DFT results

With ωB97X-D3(BJ), we obtain for gaseous Sn(OH)(OiPr)⁻ (doublet, anion of: hydroxo(isopropoxo)tin) a zero point energy (ZPE) of 2.980 eV. With DFT-PBEsol, we obtain for polar orthorhombic (Pca21) ZrO2 with Gd on 12.5% of the cation sites and Nb on 12.5% of the cation sites (stress-free, one quasi-random Zr24Gd4Nb4O64 cell, uniform polarization reversal with the polar and spacer layers swapping roles) (remark: not checked against measurements) a polarization reversal barrier of 20.9 meV per formula unit, a relative energy of the reversed state (initial state = 0, dopants not redistributed) of -7.1 meV per formula unit and a spontaneous polarization Ps (half the switched charge along c) of 52.3 μC/cm². With DFT (r2SCAN), we obtain for Al_Y-V_Y pair in Al3Y in P63/mmc (remark: this method missed its lab check on diffusion in compounds) an effective defect formation energy in the stoichiometric compound at 300 °C of 3.19 eV. Calculations on one Pb interstitial in FSG (SiOF) with 7% F (charge state q = 0, lowest-energy site per supercell, averaged over supercells) with r²SCAN+rVV10 on r²SCAN geometries (remark: not checked against measurements; the glass is a bond-switching model) yield an incorporation energy with respect to bulk Pb of 2.45 eV and a solution energy relative to a free Pb atom of -0.65 eV. Calculations on an O atom (bonded to 3 In and 1 Zn; 3.96 Å from the defect) at interstitial H (charge -1; as a hydroxyl; nearest metals Ga at 2.4 Å, In at 2.5 Å, In at 2.8 Å, In at 3.2 Å and Zn at 3.3 Å) in a-InGaZnO4 (cooling rate 3 K/ps) with DFT (r2SCAN) (remark: such values missed their lab check; a learned potential made the glass; it may ionize in a larger cell; metals trap two of the electrons, and in HSE06 such forms are almost never as stable as charge +1; includes a lasting rearrangement of the glass) yield a ¹⁷O QCC (C_Q) of 4.82 MHz and an EFG asymmetry parameter η of 0.52. With DFT (r2SCAN), we obtain for a Nb-for-Si substitution in 4H-SiC (4H polytype, charge +1, on the Si site with 4 C at 1.88 to 1.89 Å, atom: C with 4 Si at 1.90 to 1.93 Å, 3.0 Å from the defect) a net Bader charge on C in the ground state of -2.72 e and a Δq_Bader(C) relative to the pristine bulk of 0.01 e. With TASK, we obtain for an As dangling bond (backed by one As, one Ga and one In) with added F near the interface of Al2O3 on As-terminated In0.5Ga0.5As(001) (0.9 Å below the upper Al2O3/As-terminated In0.5Ga0.5As(001) interface (interface 1), in the In0.5Ga0.5As) (remark: one site in one model; a lower structure may be missing; the passivant doesn't stay bonded at the defect; the defect moves or rebonds away from this site; the same calculation in HSE06 missed its lab check) a -1/-2 CTL relative to the In0.5Ga0.5As VBM of 0.26 eV. With transition-state theory on rev-vdW-DF2 on r²SCAN+rVV10 geometries, we obtain for one N2 molecule in non-crystalline Si4O5N2 (remark: not checked against measurements; a learned potential made the glass; uncertain by an order of magnitude or more; a real film may be far more permeable) a log10 P (P in mol m⁻¹ s⁻¹ Pa⁻¹, dilute gas, 25 °C, median of 5 cells) of -45.7, a log10 P (P in mol m⁻¹ s⁻¹ Pa⁻¹, dilute gas, 200 °C, median of 5 cells) of -34.4, a log10 P (P in mol m⁻¹ s⁻¹ Pa⁻¹, dilute gas, 400 °C, median of 5 cells) of -28.6 and a log10 P (P in mol m⁻¹ s⁻¹ Pa⁻¹, dilute gas, 900 °C, median of 5 cells) of -22.7. With ωB97M-V//ωB97X-D3(BJ), we obtain for dissociative electron ionisation of an isolated BBr molecule (products: B, Br⁺, 2 e⁻) (remark: not checked against measurements) a reaction threshold energy from thermochemistry at 0 K of 16.08 eV. Calculations on AlMe3 adsorbed on GaAs(100)-(2×2), ending in As-S pairs (molecular adsorbate, areal density 0.78 nm⁻²) with HSE06-D3//r²SCAN+rVV10 (remark: not checked against measurements; counts from the monomer, though the vapour can be largely dimers; at best metastable, as a reacted form is lower in r2SCAN+rVV10) yield an Ead (negative values indicate attraction to the surface) of -1.13 eV. With B3LYP-D4/C-PCM, we obtain for the aqueous cleavage of the Si-O bond of Si(OH)3-OSiH3 (a cluster model of SiO2) by F⁻ with NH4⁺ (3 further explicit waters, etchant at 1 mol/L, its parts already together, associative path) (remark: this method missed its lab check) a Gibbs energy change at 25 °C on going from the structure at the foot of the ωB97M-V barrier to the one at its top of 71.4 kJ mol⁻¹. With rev-vdW-DF2, we obtain for a MeCp adlayer on the Ru(0001) surface (surface cell area 1.59 nm²) (remark: not checked against measurements) an average formation energy per adsorbate at a coverage of 0.6 nm⁻², relative to gas-phase CH4 and H2 of 3.97 eV, an average formation energy per adsorbate at a coverage of 1.3 nm⁻², relative to gas-phase CH4 and H2 of 4.04 eV, an average formation energy per adsorbate at a coverage of 1.9 nm⁻², relative to gas-phase CH4 and H2 of 4.12 eV, an average formation energy per adsorbate at a coverage of 2.5 nm⁻², relative to gas-phase CH4 and H2 of 4.21 eV, an average formation energy per adsorbate at a coverage of 3.1 nm⁻², relative to gas-phase CH4 and H2 of 4.73 eV and an average formation energy per adsorbate at a coverage of 4.4 nm⁻², relative to gas-phase CH4 and H2 of 5.46 eV. Calculations on vapor-phase TaF2(OH) splitting into neutral TaF2 and OH fragments with CCSD(T)//ωB97X-D3(BJ) (remark: not checked against measurements; a ground state's spin is unsure) yield a bond cleavage energy at 0 K of 5.60 eV. Calculations on Ir on Nb's site at the top of the slip by 1/2[1-11] on (110) in Nb in Im-3m with RPBE on r²SCAN geometries (remark: not checked against measurements) yield a segregation energy at the site closest to the fault plane (negative = bound) of 0.292 eV and a segregation energy at the lowest-energy site near the fault (negative = bound) of 0.026 eV. Calculations on a single gas-phase pair of neutral He and Mg atoms (most stable electronic state found, E = 0 for the dissociated atoms) with scalar-relativistic PBE0 (remark: not checked against measurements) yield an interaction energy at a separation of 1.2 Å of 5.059 eV, an interaction energy at a separation of 1.3 Å of 3.611 eV, an interaction energy at a separation of 1.4 Å of 2.669 eV, an interaction energy at a separation of 1.5 Å of 2.036 eV, an interaction energy at a separation of 1.6 Å of 1.595 eV and an interaction energy at a separation of 1.8 Å of 1.029 eV. With optB88-vdW//r²SCAN+rVV10, we obtain for the reaction Ru(tmm)(CO)3 → Ru(tmm)(CO)2* + CO* (Ru(tmm)(CO)3 = tricarbonyl(trimethylenemethane)ruthenium) at a full inhibitor layer of 3-hexyne (bound by hexyne → C6H9* + ½ H2; 2.8 per nm²) on bare (100) face of TiN (1.78 nm² supercell) (remark: not checked against measurements; from a constrained structure, not a true saddle) a ΔE‡ relative to the separated reactants of 1.09 eV and a shift of the transition-state energy by the inhibitor, inhibited less uninhibited surface, each at its best site of 1.66 eV. Calculations on the gas-phase dissociative electron attachment e⁻ + SnMe3Et → SnMe3 + C2H5⁻ with PBE0-D3(BJ)//ωB97X-D3(BJ) (remark: not checked against measurements) yield a reaction threshold energy from thermochemistry at 0 K of 3.06 eV. Calculations on gaseous FeI2(CO) (name: carbonyldiiodoiron) with ωB97X-D3(BJ) yield a Fe(center)–I(ligand) distance of 2.480 Å, a Fe–C distance of 2.138 Å, a smallest angle between Fe–C and Fe–I bonds at the same Fe atom of 104 °, a largest carbon–iron–iodine bond angle of 105 ° and a θ(I–Fe–I) of 151 °. With ωB97M-V//ωB97X-D3(BJ), we obtain for the gas-phase dissociative ionization e⁻ + GaEtCl2 → GaCl2⁺ + C2H5 + 2 e⁻ (remark: not checked against measurements) a reaction threshold energy from thermochemistry at 0 K of 11.15 eV. With RPBE on rescaled rev-vdW-DF2 geometries, we obtain for Ga in place of one Al atom 4.7 Å below the Al(111) surface (remark: the same calculation in rev-vdW-DF2 missed its lab check on pure metals) a substitutional impurity formation energy (μ_Ga set by gaseous GaH3 minus 3/2 H2, μ_Al by bulk solid Al) of -1.05 eV. With DD-PBE0 on HSE06 geometries, we obtain for O on N's site next to a vacancy of Ga in wurtzite GaN in P63mc (charge -1, spin 1/2, about C1 symmetry, nucleus: Ga with 4 N at 1.92 to 1.96 Å, 1.92 Å from the atom with the most spin) (remark: the isotropic part lacks core polarization) a Fermi contact term for ⁶⁹Ga of -96.0 MHz and an anisotropic part (A∥ − a_iso)/2 of the ⁶⁹Ga hyperfine interaction of 0.85 MHz. Calculations on a Ga dangling bond (backed by three N) near the interface of Al2O3 on Al0.25Ga0.75N(0001) (0.9 Å into the Al0.25Ga0.75N from interface 1, the Ga face, (0001), of Al0.25Ga0.75N against Al2O3, total charge 0, reaction: Ga-H + HF → Ga-F + H2) with HISS (remark: one path at one site in one model; an end point may not be fully relaxed; the products have a lower arrangement; not checked against measurements) yield an activation energy of the reverse reaction of 0.91 eV and a reaction energy ΔEr (EFS − EIS) of -0.58 eV. Calculations on the gas-phase reaction Ir(MeCp)(cod) → Ir(cod) + MeCp (cod: 1,5-cyclooctadiene) with rev-vdW-DF2//PBE0-D3(BJ) (remark: not checked against measurements) yield a molar enthalpy of reaction at 298 K of 434.7 kJ mol⁻¹. Calculations on Ni_3 on α-cristobalite SiO2(101) with 4.9 F/nm² (energetically best arrangement flat on the substrate) with r²SCAN+rVV10 yield a shortest Ni-Ni distance in the cluster of 2.22 Å, a nearest-neighbour distance to surface F of 1.98 Å, a cluster net charge from Bader analysis of 0.33 e, a net Hirshfeld spin moment of the cluster of 2.1 Bohr magnetons and an adhesion energy of the cluster to the support, without cluster relaxation energy (positive = attractive) of 1.52 eV.